DFT results

Formula  Symmetry  System  Functional  Result
NbW3Mo2C3  P3m1  vanadium dopant on a Nb site, 1 in 4  r²SCAN  substitutional energy 0.07 eV
Y2RuCo  P4/mmm  -  r²SCAN  density of states N(E) averaged over approximately EF ± 0.4 eV 0.614 states/eV per atom